{"formula": "vacant O site near the boundary between non-crystalline La2O3 and non-crystalline SiO2", "case": "0.5 angstroms inside the La2O3 (amorphous) from interface 1", "xc": "TASK", "remark": "one site in one model; a nearby site is lower; a lower state of another sort isn't counted; includes a wider rearrangement of the stack; a lower structure may be missing; the same calculation in HSE06 missed its lab check", "transition level above valence band of amorphous La2O3 (+2/0) [eV]": 2.87}
{"formula": "interstitial H near the interface of amorphous La2O3 on amorphous HfO2", "case": "0.7 Å into the amorphous La2O3 from interface 1, bonded to 1 O at charge +1, bonded to 1 Hf + 2 La at charge -1", "xc": "TASK", "remark": "one site in one model; not converged with the cell's size; its depth differs with its charge; the same calculation in HSE06 missed its lab check", "transition level above valence band of amorphous La2O3 (+1/-1) [eV]": 2.24}